With r2SCAN with spin–orbit coupling, we obtain for holes in TlAlSiO4 (space group Pnma) a thermoelectric power (TEP) at 900 K with doping of 1e+18 per cubic centimetre of 848 μV K⁻¹, a thermoelectric power (TEP) at 900 K with doping of 1e+19 per cubic centimetre of 650 μV K⁻¹, a thermoelectric power (TEP) at 900 K with doping of 1e+20 per cubic centimetre of 451 μV K⁻¹ and a thermoelectric power (TEP) at 900 K with doping of 1e+21 per cubic centimetre of 252 μV K⁻¹.